DFT results

| Crystal | Space group | Case | Theory | Result |
|---|---|---|---|---|
| MgCd7O8 | P-6m2 | - | HSE06 | net spin moment 0.00 μB per atom |
| Ba2YNbO6 | Fm-3m | - | r2SCANh, of the electrons alone, at long wavelengths | linear birefringence 0.000; refractive index (RI) 2.057 |
| wurtzite CdS | P63mc | (21-30) surface | r2SCAN+rVV10 | surface energy γ 0.55 J m⁻² |
| Te5Y2 | Cmcm | - | HSE06+D3 | proportion of heat-carrying phonon scattering due to 4-phonon interactions at 300 K (Peierls-Boltzmann equation, HSE06 hybrid functional) 7.9 %; phonon mean free path at 50% cumulative lattice thermal conductivity at 300 K (BTE, HSE06) 12.0 nm |